Calculated properties

crystal, symmetry, case, theory, remark, Hf-177 isotropic HFCC [MHz], dipolar ¹⁷⁷Hf hyperfine coupling constant T (A∥ = a_iso + 2T) [MHz]
Hf1 O2, Pca21, "titanium–yttrium defect pair (Ti_Hf–Y_Hf), charge 0, spin 1/2, about C1 symmetry, nucleus: Hf with 7 O at 2.03 to 2.25 Å, 2.25 Å from the atom with the most spin", PBEsol on HSE06 geometries, "hardly checked against measurements for such a metal; a lower, rearranged state exists; the electron may be partly the host's own; the isotropic part lacks core polarization", -8.46, 0.34
ordered Hf0.5Zr0.5O2, Pc, "nitrogen–scandium defect pair (N_O–Sc_Hf), polar orthorhombic phase, Hf and Zr in alternate (001) planes, charge +1, spin 1/2, on the O site with 2 Hf and 1 Zr at a mean 2.11 Å, about C1 symmetry, nucleus: Hf with 7 O at 2.08 to 2.29 Å, 3.1 Å from the atom with the most spin", DD-PBE0 on HSE06 geometries, the isotropic part lacks core polarization, 26.3, 2.52